Calculated properties

| crystal | symmetry | system | functional | remark | result |
|---|---|---|---|---|---|
| amorphous SiO₂ with 4.1 OH/nm² | - | band of the antisymmetric C-H stretch of CH3 bonded to N (mixed with the symmetric C-H stretch of CH3 bonded to C; the lower in wavenumber of 2 such; one mode per cell) at the reacting site after the step O-H* + (O)2Hf(NEtMe)2* → (O)3Hf(NEtMe)* + HNEtMe (earlier: Hf(NEtMe)4 binds at O-H and loses NEtMe as HNEtMe, then the grafted group loses NEtMe as HNEtMe to another O-H), A_cell = 1.5 nm² | rev-vdW-DF2 | not checked against measurements; one small patch, and a learned potential made the glass; the product may have lower forms | absolute IR intensity A per cell (E-field perpendicular to the surface) 0.1 km/mol |
| breaking of the Hf-O bond by H₃PO₄(aq) in hafnium silicate modeled as the cluster HfF₃-OSi(OH)₃ | - | 3 additional explicit H₂O, etchant at 1 mol L⁻¹, path starting with binding of the new group at the metal center | ωB97M-V/SMD//B3LYP-D4 | this method missed its lab check; includes the metal's uptake of water; the metal may hold too few waters; forms with a further bridge, which can be much lower, were left out | TS4 electronic energy relative to infinitely separated reactants (Hf-O bond scission) -151.0 kJ/mol |
| amorphous InGaZnO4 | - | Zn atom (neighbours O at 1.92, 1.95 and 2.16 Å; H at 1.58 Å; nearest metal Ga at 2.84 Å; 1.58 Å from the defect) at an O vacancy holding one H (charge -1; as H on metal; the missing O was bonded to 2 Ga and 1 Zn; nearest metals Ga at 1.5 Å, Ga at 1.5 Å, Zn at 2.0 Å, Zn at 3.8 Å and In at 3.8 Å) | HSE06 ΔSCF on r²SCAN geometries | not checked against measurements; a learned potential made the glass; metals trap two of the electrons, and in HSE06 such forms are almost never as stable as charge +1; without the cell's charged background, about 0.2 eV higher per unit of positive charge | Zn 2p XPS binding energy shift vs. the mean over Zn atoms in the defect-free film 0.07 eV |
| wurtzite AlN | P63mc | Pd on Al's site, charge 0, spin 3/2, about C3v symmetry, nucleus: Al with 4 N at 1.88 to 1.89 Å, 3.11 Å from the atom with the most spin, mean of 3 alike | HSE06 | the isotropic part lacks core polarization | ²⁷Al isotropic hyperfine coupling constant -1.28 MHz; axial part b of the aluminum-27 hyperfine interaction (A∥ = A_iso + 2b) 0.46 MHz |
| amorphous In-Ga oxide (In:Ga = 1:1) | - | In atom (with a share of the trapped electrons; neighbours O at 2.07, 2.17, 2.32 and 2.45 Å; nearest metal Ga at 2.96 Å; 1.64 Å from the defect) at an O vacancy (charge 0; the missing O was bonded to 3 In and 1 Ga; nearest metals In at 1.6 Å, In at 2.0 Å, Ga at 2.4 Å, In at 2.4 Å and In at 3.7 Å) | r2SCAN | not checked against measurements; a learned potential made the glass; with the core hole its sign may differ | In 1s binding energy shift in the initial-state approximation, relative to the In mean in the pristine film 0.42 eV; initial-state contribution to the In 1s binding energy shift, referenced to the same atom with no defect present 0.18 eV |
| reaction Hf(N(CH3)2)3(Cp)* → Hf(CH3NCH2)(N(CH3)2)2(Cp)* + H* on Si-terminated HfSi(210) (axes b < c < a) | - | - | optB88-vdW//rev-vdW-DF2 | the same calculation in rev-vdW-DF2 missed its lab check; DFT didn't follow the whole path | ETS − EIS, with the adsorbed reactant as initial state 0.90 eV; ETS − E(gas-phase reactant) -0.86 eV |
| reaction Al(Cp)* → Al* + (Cp)* on Al-terminated NiAl(100) | - | - | harmonic transition-state theory on RPBE//rev-vdW-DF2 | an adsorbate's ring lies on the surface, and has nearly left its metal; the barrier may be far too high, as the path may not begin at the reactant's lowest pose | log10(kf/s⁻¹) at 200 °C 7.8; log10(kf/s⁻¹) at 300 °C 8.8; log10(kf/s⁻¹) at 400 °C 9.5 |
| protolytic elimination of HF from Hf(NH₂)₃F + NH₃ to form Hf(NH₂)₄ in the gas phase | - | - | ωB97X-D3(BJ) | - | d(Hf–N) of the new bond in the first product 2.05 Å; Mayer bond order of the new Hf-N bond in the first product 1.09; partial atomic charge (Hirshfeld) on Hf in product 1 0.78 e; r_H–F (new bond in product 2) 0.93 Å; Mayer bond order of the second product's new hydrogen–fluorine bond 0.97 |
| reaction Sc(MeCp)3(g) + 9/4 [AlH(CH3)2]2(g) → Al3Sc(s) + 3/2 Al(CH3)3(g) + 3 cyclo[C(CH2)CHCHCHCH](g) + 3/2 H2(g) + 9/2 CH4(g) | - | - | CCSD(T) with measured sublimation enthalpies and rev-vdW-DF2's formation energy of the solid | - | ΔH(298 K) of reaction 4.15 eV |
| amorphous ternary oxide containing gallium and zinc in a mole ratio of 1 to 5 | - | Zn atom (bonded to 3 O at 1.81 to 2.04 Å), pristine, quenched model 7 | r2SCAN | such values missed their lab check; a learned potential made the glass | C_Q (e²qQ/h) of ⁶⁷Zn 48.4 MHz; quadrupolar asymmetry parameter ηQ 0.89 |
| amorphous ternary oxide containing indium and gallium in a mole ratio of 2 to 1 | - | O atom (bonded to 3 In; 2.97 Å from the defect) at an O vacancy (charge 0; the missing O was bonded to 2 In and 1 Ga; nearest metals Ga at 1.7 Å, In at 1.9 Å, In at 2.4 Å, In at 3.0 Å and Ga at 3.1 Å) | r2SCAN | not checked against measurements; a learned potential made the glass; with the core hole its sign may differ | O 1s binding energy shift in the initial-state approximation, relative to the O mean in the pristine film -0.06 eV; initial-state contribution to the O 1s binding energy shift, referenced to the same atom with no defect present 0.24 eV |
| CHCCO* → CHC* + CO* on Rh(100) | - | - | harmonic transition-state theory on RPBE//rev-vdW-DF2 | - | log10(kf/s⁻¹) at 200 °C 9.4; log10(kf/s⁻¹) at 300 °C 10.1; log10(kf/s⁻¹) at 400 °C 10.6; base-10 logarithm of the per-site reverse rate constant in s⁻¹ at 300 °C and unit coverages 0.9 |